gas-phase dissociative electron attachment e⁻ + SiH3(NMe2) → SiH3⁻ + NMe2 by PBE0-D3(BJ)//ωB97X-D3(BJ) (remark: not checked against measurements) → thermochemical onset at 0 K 2.28 eV
intermetallic LuRu [Pm-3m] by PBEsol + Boltzmann transport (remark: the same calculation in r2SCAN missed its lab check) → phonon-limited electron mean free path at 295 K, calculated as ρλ divided by the phonon-limited resistivity 7.12 nm, current-weighted mean electron scattering length λ_mfp at 295 K 9.08 nm
substrate-free 1L-InSe with one adsorbed Ti atom by dielectric-dependent range-separated hybrid r2SCAN (remark: such values missed their lab check) → (2+/+) double donor level above the valence band 1.06 eV, (2+/+) double donor level below the conduction band 2.12 eV, (+2/+1) charge transition level relative to the vacuum level -5.88 eV, (+/0) donor level above the valence band 1.91 eV, (+/0) donor level below the conduction band 1.27 eV, (+1/0) charge transition level relative to the vacuum level -5.03 eV
CH2CHC adsorbed on Ir(211) by optB88-vdW//rev-vdW-DF2 (remark: the same calculation in rev-vdW-DF2 missed its lab check) → formation energy (reference species: CH4(g), H2(g)) 2.10 eV